Fe₄Ga₃Ge [R3] was studied in HSE06, where its theoretical energy band gap equals 0.00 eV. Al₃B₃N₃SbP₂ [P31m] (+1.5% biaxial strain in the (0001) plane, other dimensions held) was studied in DD-r2SCANH, where its theoretical energy band gap equals 1.37 eV. Within rVV10, CuAlSTe [Ama2] is found to have a theoretical energy band gap of 0.00 eV. InGaPAs [Cm] was studied in r2SCAN, where its theoretical energy band gap equals 0.55 eV. Li₂MoTe₄ [I4̄2m] (at 1 GPa) was studied in r2SCAN+rVV10, where its theoretical energy band gap equals 0.18 eV. Cu₆V₂S₄TeSe₃ [Cm] (+0.5% biaxial strain in the (001) plane) was studied in r2SCAN0, where its theoretical energy band gap equals 2.44 eV. Within LDA, Fe₃Zn [R3̄m] is found to have a theoretical energy band gap of 0.00 eV. lutetium tantalate (LuTaO₄) [Cmc2₁] was studied in DD-r2SCANH, where its theoretical energy band gap equals 5.75 eV. Within rev-vdW-DF2, TaSi2C3 [P3m1] (on the lattice of GeSi2C3) is found to have a theoretical energy band gap of 0.00 eV. Na₄Y₂ScInS₈ [C2/m] (+3% biaxial strain in the (100) plane, other dimensions held) was studied in r2SCAN, where its theoretical energy band gap equals 1.59 eV. Within HSE06, CoPt₃Ni₃ [Imm2] (on the lattice of CoAu3Ni3) is found to have a theoretical energy band gap of 0.00 eV. Pt₄Cu₃Al [I4/mmm] (+2% biaxial strain in the (001) plane) was studied in HSE06, where its theoretical energy band gap equals 0.00 eV. KNaBi₂Ti₄O₁₂ [Amm2] was studied in DD-RSH-CAM, where its theoretical energy band gap equals 4.94 eV. Within HSE06+D3(BJ), C₄H₅NO₄Se [P1̄] (+2.4% uniaxial strain along [010]) is found to have a theoretical energy band gap of 4.73 eV. Within DD-RSH-CAM, C₄H₁₀N₂S₄ [P2₁/c] is found to have a theoretical energy band gap of 2.54 eV. Au₄Ni₃ [Cm] (on the lattice of Rh4Ni3) was studied in r2SCAN, where its theoretical energy band gap equals 0.00 eV. MgHgSi₂As₄ [Ama2] was studied in r2SCAN, where its theoretical energy band gap equals 0.00 eV. Al₄BPAs₄ [Imm2] was studied in HSE06, where its theoretical energy band gap equals 1.41 eV. CaPbGe2O6 [Fm-3m] was studied in MS2 (remark: doubtful: the gap is so narrow that the bands may be crossed or inverted), where its theoretical energy band gap equals 0.06 eV. Within LAK, BaLaAgS₃ [Cmcm] is found to have a theoretical energy band gap of 2.36 eV. tribromofluoromethane (CBr₃F) [Pnma] (at 3 GPa) was studied in HSE06+D3(BJ), where its theoretical energy band gap equals 4.66 eV. Within r2SCAN, Ag₂CoAl₃ [P3m1] is found to have a theoretical energy band gap of 0.00 eV. GeSi₄C₅ [Cm] (on the lattice of SnSi4C5) was studied in HSE06@PBE, where its theoretical energy band gap equals 2.30 eV. Within HSE06, In₃Al₂Sb₂As₃ [Imm2] is found to have a theoretical energy band gap of 0.63 eV. VInF₃ [Pm3̄m] was studied in HSE06, where its theoretical energy band gap equals 2.27 eV. Within HSE06, Fe₂AsI [R3m] (at 6 GPa) (remark: doubtful) is found to have a theoretical energy band gap of 0.00 eV. Within LDA, Zr₂Pt₂GaAl [P6̄m2] is found to have a theoretical energy band gap of 0.00 eV. Within optB88-vdW, Hf₂ZrNbS₈ [P3m1] (at 8 GPa) is found to have a theoretical energy band gap of 0.00 eV. Within GLLB-SC, Na2SeS [P63mc] (+1.6% biaxial strain in the (10-10) plane, other dimensions held) is found to have a theoretical energy band gap of 2.13 eV. NiSe₅SF₂ [P1] was studied in HSE06, where its theoretical energy band gap equals 1.99 eV. RhPd3 [Pmmn] was studied in HSEsol, where its theoretical energy band gap equals 0.00 eV. Within HSE06, HfNbSe₂Te₂ [C2/m] (+1% biaxial strain in the (100) plane, other dimensions held) is found to have a theoretical energy band gap of 0.00 eV.